{"compound": "Ca3Pd2Zn4", "space_group": "C2/m", "method": "r2SCAN", "400–700 nm absorption cross section per volume of a sphere in water in the small-particle limit [μm²/μm³]": 31, "700–1350 nm absorption cross section per volume of a sphere in water in the small-particle limit [μm²/μm³]": 5.1}